Simulation summary

Rb₂TeBrCl₃I₂ (space group Cm) was studied in r2SCAN, where its vt (polycrystal) equals 1.137 km/s and its ΘD (elastic) equals 113.4 K.